GGA-PBEsol run on Zn2Be2MgSe5 (space group R3m) finished: enthalpy of formation = -0.77 eV/atom
SG4 run on Mo2BGe (space group P63/mmc) finished: enthalpy of formation = -0.32 eV/atom
HSE run on GaAuMg4 (space group I422) finished: enthalpy of formation = -0.28 eV/atom
GGA-PBEsol run on LuBaTe2 (space group P4/mmm) finished: enthalpy of formation = -1.24 eV/atom
AM05 run on AgIn2Ni3 (space group P6/mmm) finished: enthalpy of formation = 0.04 eV/atom
r²SCAN run on NiMnBaSbAs (space group C2221) finished: enthalpy of formation = -0.70 eV/atom
HSE run on PdNiV4 (space group Cmmm) finished: enthalpy of formation = -0.16 eV/atom
LDA run on NiAuSn2 (space group P-3m1) finished: enthalpy of formation = -0.31 eV/atom
SOGGA run on Pd3Ir (space group I4/mmm) finished: enthalpy of formation = 0.13 eV/atom
PBEsol+D3 run on BiSbS2Te (space group Cm) (remark: doubtful: it includes the strain energy of another functional's geometry) finished: enthalpy of formation = -0.29 eV/atom
HSE run on Pb3CdS3Se (space group R3m) finished: enthalpy of formation = -0.58 eV/atom
AM05 run on TaTiWMo (space group F-43m) finished: enthalpy of formation = -0.06 eV/atom
HSE run on In3AlGa3SbAs6 (space group Cm) finished: enthalpy of formation = -0.38 eV/atom
vdW-DF run on Ti3ZrN2 (space group Amm2) finished: enthalpy of formation = -1.41 eV/atom
GGA-PBEsol run on ZnHgSSe (space group Pmm2) finished: enthalpy of formation = -0.45 eV/atom
GGA-PBEsol run on SnZn2SiSb2P2 (space group P1) finished: enthalpy of formation = -0.09 eV/atom
r²SCAN+D3(BJ)-ATM run on BeMg2O3 (space group Cc) finished: enthalpy of formation = -2.82 eV/atom
r²SCAN run on SrBaNBr (space group R3m) finished: enthalpy of formation = -1.55 eV/atom
r²SCAN run on CuLuBaSe3 (space group Cmcm) finished: enthalpy of formation = -1.80 eV/atom
AM05 run on alpha-silver gallium oxide finished: enthalpy of formation = -1.26 eV/atom
r²SCAN run on Ba4SiGeS4Se4 (space group Pm) finished: enthalpy of formation = -1.76 eV/atom
MACE-MPA-0 (machine-learned potential) run on IrY (space group P63/mmc) finished: enthalpy of formation = -0.75 eV/atom; vs lab value: IrY (phase not stated): formation enthalpy -132 kJ/mol, or -0.683 eV/atom (298 K, high temperature calorimetry)
GGA-PBEsol run on BiCuBa (space group P-6m2) finished: enthalpy of formation = -0.55 eV/atom
r²SCAN run on Ga3InP2Sb2 (space group Amm2) finished: enthalpy of formation = -0.27 eV/atom
GGA-PBEsol run on ZnCd5Se6 (space group C2) finished: enthalpy of formation = -0.49 eV/atom
LDA run on HfSe (space group F-43m) finished: enthalpy of formation = -0.38 eV/atom
GGA-PBEsol run on Mg2SrBa2Sb4 (space group C2/m) finished: enthalpy of formation = -0.89 eV/atom
r²SCAN run on TaAsO5 (space group P4/nmm) finished: enthalpy of formation = -2.21 eV/atom
optB88-vdW run on InAg2BS4 (space group I-4) (remark: doubtful: it includes the strain energy of another functional's geometry) finished: enthalpy of formation = -0.45 eV/atom
r²SCAN+D3(BJ)-ATM run on Ga5As4Sb (space group I-4m2) finished: enthalpy of formation = -0.38 eV/atom
GGA-PBEsol run on GaAlIn2Se4 (space group P1) finished: enthalpy of formation = -0.54 eV/atom
r²SCAN run on CuKF2 (space group I-42d) finished: enthalpy of formation = -1.93 eV/atom